First-principles data

According to DFT (r2SCAN), Ba7Bi3S2 (I4/mmm) has a ΔHf of -1.43 eV atom⁻¹.
According to DFT (r2SCAN), OsTlBr6 (R-3m) has a magnetic moment per atom of 0.00 μ_B/atom.